Calculations on a (101) slab of Ti₅Rh₄Pd (space group P4/mmm) (thickness t = 11.5 Å) with DFT (PBEsol) yield a density of states within about 0.2 eV of the Fermi energy of 1.002 states/eV per atom. With HSE06 hybrid DFT, we obtain for a Cu-for-Si substitution (CuSi) in La₂Ni₂GeSi (space group P4mm) (1 of 4 replaced) a density of states within about 0.4 eV of the Fermi energy of 0.525 states/eV per atom. With DFT-LDA, we obtain for Ti₄AlC₂S (space group P6̄m2) (remark: doubtful: it includes the strain energy of another functional's geometry) a formation energy of -1.12 eV/atom. With N12, we obtain for a (110) slab of Pb₅SSe₄ (space group I4/m) (thickness t = 13.6 Å) a valence band maximum below the vacuum level of 4.45 eV. Calculations on a sheet of YAsS4 (space group P-1) (1 layer) with r2SCAN+D3(BJ) yield a valence band maximum below the vacuum level of 6.98 eV. Calculations on Pt substituting for Cd in CdIn2O4 (space group I41/amd) (1 in 4) with r2SCAN+rVV10 (remark: doubtful: the run may have ended in a false, metastable or unconverged electronic or spin state) yield a ΔE_sub of 4.90 eV. Calculations on Cu₂HfSe₃ (space group C2/m) with DFT (PBEsol) yield a bulk modulus B0 of 56 GPa. With r2SCAN meta-GGA, we obtain for a Nb-for-Ti substitution (NbTi) (next to 6 Ge, 4 Si, 2 Ti and 2 W) in Ti₃WGe₄Si₄ (space group P2) (1 of 6 replaced) an a of 6.040 Å, a lattice constant b of 4.838 Å, a c of 6.058 Å, a ⟨dNN⟩ (dopant site, 14-fold coordination) of 2.896 Å and a relative change in volume per atom of 0.539 %.